Simulation summary

1. monoclinic Ni3Co2 (C2/c): PBEsol B0 237 GPa
2. orthorhombic ordered ZnTe0.75S0.25 (Amm2): PBEsol volume 27 Å^3/atom
3. rhombohedral Ti4IrNi3 (R-3m): HSE03 theoretical VBM–CBM gap 0.0 eV
4. trigonal Co5Si (P-3m1): r2SCAN ρ 8.236 g/cm³, average nearest-neighbor distance ⟨dNN⟩ 2.399 Å, lattice parameter a 3.938 Å, c-axis length 4.845 Å, ⟨dNN⟩ (Co site, 8-fold coordination) 2.418 Å
5. orthorhombic BaCaAg4Ge2S8 (P222): MN15 theoretical VBM–CBM gap 3.1 eV
6. monoclinic SnGa4S7 (Pc), +2% biaxial strain parallel to (001), zero out-of-plane strain: r2SCAN electron band mass 0.37 m_0
7. trigonal TiMoTaSe6 (P3m1): optB88-vdW DOS near EF (about ±0.2 eV) 0.459 states/eV per atom
8. orthorhombic MnV2B4 (Immm): r2SCAN+rVV10 (remark: doubtful) E_f -0.7 eV/atom
9. tetragonal NbCo3Al2 (P4/mmm): PBEsol lattice parameter a 2.775 Å, c-axis length 9.375 Å, ρ 7.446 g/cm³, average nearest-neighbor distance ⟨dNN⟩ 2.472 Å
10. orthorhombic Cu4InGaAl2S8 (Amm2), +2% uniaxial strain parallel to [100]: r2SCAN distance from indium to the furthest atom in its first coordination sphere 2.474 Å, mean lateral strain ε_lat -0.614 %
11. In2Al2P3Sb (R3m), -3% biaxial strain in the (11-20) plane, other dimensions held: MACE-MPA-0 (machine-learned potential) energy difference ΔE with respect to the unstrained lattice 24.50 meV/atom, average in-plane normal stress (+ tensile, − compressive) -5.465 GPa
12. monoclinic CdBe2S3 (Cc): LC-ωPBE theoretical minimum direct band gap 8.972 eV, median of the energy distribution of optical transitions 13.12 eV
13. monoclinic ZrPtS4 (P2/m), (100)-plane biaxial strain: +1%: rev-vdW-DF2 electron band mass 0.43 m_0
14. tetragonal Ti2ZnGa (P4/mmm), +3.6% biaxial strain parallel to (001), zero out-of-plane strain: WC DOS near EF (about ±0.2 eV) 0.967 states/eV per atom
15. orthorhombic HfO2 (Pca2_1), +2.25% shear deformation between [010] and [001]: HSE06 theoretical VBM–CBM gap 6.1 eV; vs measured: unstrained HfO2 (amorphous): band gap = 5.7 eV (electron energy loss spectroscopy)
16. PbS (Pm-3m): r2SCAN+D3(BJ) theoretical VBM–CBM gap 0.0 eV; vs measured: PbS (phase not stated): band gap = 0.41 eV (bulk crystal)
17. orthorhombic GaTaO4 (Immm): SevenNet-0 (machine-learned potential) E_f -2.4 eV/atom
18. tetragonal Co9ZnGa2 (P4/mmm), -4.5% biaxial strain parallel to (001), zero out-of-plane strain: CHGNet 0.3.0 (machine-learned potential) energy difference ΔE with respect to the unstrained lattice 53.38 meV/atom, average in-plane normal stress (+ tensile, − compressive) -20.08 GPa
19. gamma-SeO2 (Pmc21): r2SCAN+D3(BJ) electron band mass 0.88 m_0
20. monoclinic GaIn3P3As (Pm): r2SCAN E_f -0.4 eV/atom
21. hexagonal CrAu3 (P6_3/mmc), parallel spin alignment: BLYP total magnetic moment per atom 1.1 μB per atom
22. monoclinic Si2H4O2SSe (Pc): r2SCAN+rVV10 theoretical minimum direct band gap 3.581 eV
23. tetragonal BaCa2GaO4F (I4/mcm), (001)-plane biaxial strain: -2%: r2SCAN theoretical VBM–CBM gap 5.1 eV
24. SrAu2B2 (Fddd): PET-OMat-S (machine-learned potential) (remark: doubtful: it relaxed to a cell whose proportions differ from the given one's by over 8%) frequency of the lowest Γ-point optical mode (negative values denote imaginary frequencies) -102.4 cm-1